YRh₃H (Pm3̄m)
functional: r2SCAN
r2SCAN superconducting gap anisotropy on the Fermi surface: 171 %
clean-limit coherence length (r2SCAN): 207 nm
λ_L (clean limit, r2SCAN): 43 nm
r2SCAN product λ⟨ω²⟩ of EPC constant and mean square phonon frequency: 417 meV²
ω_log: 21.8 meV

NbPd (P4/mmm)
functional: r2SCAN
r2SCAN superconducting gap anisotropy on the Fermi surface: 100 %
clean-limit coherence length (r2SCAN): 250 nm
λ_L (clean limit, r2SCAN): 37 nm
r2SCAN product λ⟨ω²⟩ of EPC constant and mean square phonon frequency: 187 meV²
Allen-Dynes logarithmic average frequency ω_ln calculated with the r2SCAN functional: 17.1 meV
thermodynamic critical field μ₀H_c(T = 0 K): 28 mT